1. LaNiAsO in P4/nmm, No. 129: DFT (r2SCAN) field gradient Vzz (La) 6.43 ×10²¹ V/m², field gradient's asymmetry (La) 0.00, quadrupole coupling size (La) 32.0 MHz, highest NQR line (La) 6.86 MHz, field gradient Vzz (Ni) 1.18 ×10²¹ V/m², field gradient's asymmetry (Ni) 0.00
2. PbMnVCl<sub>6</sub> in P-31c, No. 163: r²SCAN+U+rVV10 theoretical least direct gap 2.69 eV, theoretical band gap with spin-orbit coupling 1.90 eV
3. Sc2HfTi3N6 in C2/m: DFT (r2SCAN) electrons per atom (filled shells, N 2p) 4.2, band centre from the Fermi level (filled shells, N 2p) -5.04 eV
4. Dy<sub>4</sub>Zn<sub>5</sub>Ge<sub>6</sub> in Cmc2<sub>1</sub>, No. 36: DFT (r2SCAN) states at the Fermi level per eV per atom of its element (Dy 5d) 0.11, states at the Fermi level per eV per atom of its element (Zn 3d) 0.004, states at the Fermi level per eV per atom of its element (Ge 4s) 0.007, states at the Fermi level per eV per atom of its element (Ge 4p) 0.083